First-principles data

With MS1, we obtain for LaPt<sub>6</sub>Sb [P4/mmm] a density of states within about 0.4 eV of the Fermi level of 0.453 states/eV per atom.
With PBEsol, we obtain for the (11-20) surface of KLi2LuSb2 [P-3m1] (11.5 Å film) a computed band gap of 0.63 eV.
Calculations on a neutral Va<sub>O</sub> center (site 1 of 4) in SrGa<sub>2</sub>B<sub>2</sub>O<sub>7</sub> [Cmcm] (relative to the pure elements, supercell of 48 atoms) with HSE06 yield a defect formation energy of 5.46 eV.
Calculations on VCl<sub>2</sub>I [Cmcm] with rVV10 yield a density of states within about 0.4 eV of the Fermi level of 0.605 states/eV per atom, a spin polarisation near the Fermi level of 90.85 % and a largest spin moment on one atom of 1.822 μB.
With r2SCAN+SOC, we obtain for the (110) surface of HfRhCuZn [F-43m] (10.9-Å-thick slab) a density of states within about 0.2 eV of the Fermi level of 0.635 states/eV per atom.
Calculations on Hf5In2 [C2/m] with r2SCAN yield a density of states within about 0.2 eV of the Fermi level of 0.871 states/eV per atom, a shear modulus (Hill average) of 35.44 GPa, a Young's modulus (Hill average) of 95.61 GPa, a Poisson's ratio (Hill average) of 0.349, a longitudinal speed of sound in a polycrystal of 3.553 km/s and a transverse speed of sound in a polycrystal of 1.712 km/s.
With r2SCAN, we obtain for a neutral B<sub>i</sub> center in Fe<sub>2</sub>Co<sub>3</sub>Pd<sub>3</sub> [P-4m2] (relative to the pure elements, supercell of 32 atoms) a defect formation energy of 0.35 eV.
Calculations on a neutral H<sub>i</sub> center in dolomite-type CaB<sub>2</sub>SnO<sub>6</sub> (relative to the pure elements, supercell of 40 atoms) with HSE06 (remark: doubtful: it includes the strain energy of another functional's geometry) yield a defect formation energy of 2.11 eV.
Calculations on a Te<sub>Se</sub> center (site 1 of 3) in ordered NbWS<sub>2.5</sub>Se<sub>1.5</sub> [Pm] (1 of 6 replaced) with rev-vdW-DF2 (remark: doubtful: it includes the strain energy of another functional's geometry) yield a substitution energy of 0.92 eV.
With r2SCAN-L, we obtain for Ta3Nb3Co7 [R3m] a density of states within about 0.4 eV of the Fermi level of 1.221 states/eV per atom.
Calculations on the (001) surface of HfNi2Te3 [C2/m] (7.1 Å film) with LDA yield a computed band gap of 0.00 eV.
With PET-OMat-S (machine-learned potential), we obtain for a neutral C<sub>N</sub> center in NiCN<sub>2</sub> [Cmcm] (relative to the pure elements, supercell of 32 atoms) a defect formation energy of 1.78 eV.
Calculations on Ga<sub>2</sub>Al<sub>4</sub>N<sub>5</sub>As [Cm] with r2SCAN+D3(BJ) yield a density of states within about 0.4 eV of the Fermi level of 0.030 states/eV per atom.
Calculations on Sc<sub>6</sub>GeS<sub>5</sub> [C2/m] with r2SCAN+SOC yield an energy of formation of -1.97 eV per atom.
With HSE06, we obtain for RbHgF<sub>2</sub>Br [P2<sub>1</sub>/m] a computed band gap of 3.71 eV.
Calculations on La<sub>16</sub>SiSb<sub>11</sub>Bi<sub>4</sub> [I-42m] with r2SCAN yield a density of states within about 0.4 eV of the Fermi level of 0.320 states/eV per atom.
Calculations on CSi<sub>2</sub>Ge [Pmn2<sub>1</sub>] with WC yield a computed band gap of 0.00 eV.
With LDA, we obtain for PdTi<sub>2</sub>Ge<sub>2</sub> [P4/mbm] a density of states within about 0.4 eV of the Fermi level of 0.709 states/eV per atom.
With AM05, we obtain for the (11-20) surface of Pd<sub>2</sub>NiAu [R-3m] (6.9-Å-thick slab) a net moment of 0.31 μB per atom.
With r2SCAN, we obtain for the (100) surface of SrCoRuGe<sub>2</sub> [I-4m2] (4.1-Å-thick slab) a surface energy of 1.35 J/m².
Calculations on a P<sub>O</sub> center (site 2 of 2) in Sr<sub>5</sub>CaO<sub>6</sub> [C2/m] (1 of 24 replaced) with GW (G0W0 from r2SCAN) yield a computed gap between filled and empty levels of 2.002 eV.
Calculations on a neutral Cu vacancy in V3PdCu [I4mm] (25-atom cell) with r2SCAN yield a mean outward shift of the defect site's first shell of neighbours of -0.040 Å and a largest shift of a host atom of 0.135 Å.
Calculations on a neutral Se vacancy (site 3 of 3) in Cd7Se5Te2 [I-4m2] (28-atom cell, from the pure elements) with PBEsol yield a defect formation energy of 2.40 eV.
Calculations on LaFe<sub>2</sub>AlO<sub>6</sub> [Imm2] with r2SCAN yield a lattice constant a of 5.664 Å, a lattice constant b of 7.493 Å, a lattice constant c of 5.180 Å, a density of 5.643 g/cm³, a mean distance to the nearest neighbour of 1.942 Å and a shortest distance between two atoms of 1.847 Å.